DFT results

[r²SCAN+rVV10] C₂₂H₂₂CuN₈O₄ (space group P1̄, triclinic): field gradient Vzz (Cu) = 3.15 ×10²¹ V/m², field gradient's asymmetry (Cu) = 0.82, quadrupole coupling size (Cu) = 16.7 MHz, highest NQR line (Cu) = 9.27 MHz
[r²SCAN+rVV10] K2TlBSe3 (space group P21/m): mean Bader charge (K) = 0.81 e, mean Bader charge (Tl) = 0.47 e, mean Bader charge (B) = 0.86 e, mean Bader charge (Se) = -0.99 e
[r²SCAN+U] Sr2CoNpO6 (space group P21/c): electrons per atom (filled shells, Co 3d) = 7.1, band centre from the valence band top (filled shells, Co 3d) = -2.54 eV, electrons per atom (filled shells, Np 6d) = 1.7, band centre from the valence band top (filled shells, Np 6d) = -3.70 eV, electrons per atom (filled shells, Np 5f) = 3.6, band centre from the valence band top (filled shells, Np 5f) = -1.83 eV
[r2SCAN meta-GGA] ZnInON (space group Pmc2₁, orthorhombic): distance to the next valence band = 0.00 eV
[r²SCAN+rVV10] InSnS₂Br (space group P2₁/m, monoclinic): hole mass (along b) = 0.92 m_e, hole mass (at 8° from [10−1]) = 1.9 m_e, hole mass (at 5° from [101]) = 6.8 m_e
[HSE06 hybrid DFT] USiPO (space group Pmc2₁, orthorhombic): calculated least direct gap = 0.37 eV
[r2SCAN meta-GGA] Sr₂ScAlO₅ (space group Cmc2₁, orthorhombic): hole mass (along c) = 1.9 m_e, hole mass (along a) = 5.1 m_e, hole mass (along b) = 7.7 m_e
[r2SCAN meta-GGA] La₄Cu₂N (space group C2/m, monoclinic): magnetic moment = 0.2 μB per atom